Simulation summary

At the HISS level, Ge2Sc (space group Fmmm) shows a density of states within about 0.4 eV of the Fermi energy of 0.382 states/eV per atom.
According to PBEsol, Cs2Cd2SPo2 (space group C2/m) has an average volume per atom of 38.0 Å^3/atom.
At the MACE-MPA-0 (machine-learned potential) level, LiZrPtIn (space group F-43m) shows a formation energy of -0.76 eV atom⁻¹.
According to HSE06, MgZn4Se5 (space group I-4m2) (remark: doubtful: it includes the strain energy of another functional's geometry) has a formation energy of -0.97 eV atom⁻¹.
According to MACE-MPA-0 (machine-learned potential), ScGe2GaSeS4 (space group Cm) has an average volume per atom of 22.4 Å^3/atom.
According to PBEsol+DMFT, ilmenite-type MnSnO3 (space group R-3) (remark: not the ground state) has a maximum PM-phase persistent d-shell moment of 4.861 Bohr magnetons and a highest instantaneous on-site magnetic moment of the d electrons of 4.875 Bohr magnetons.
According to r2SCAN, Sc2InTe (space group R3m) (remark: doubtful) has a Fermi-surface average of vF of 2.798 10⁵ m/s.
According to HSE12s+SOC, BaPtZnIn (space group R3m) (-0.75% uniaxial strain along [0001]) has a computed bandgap energy of 0.00 eV.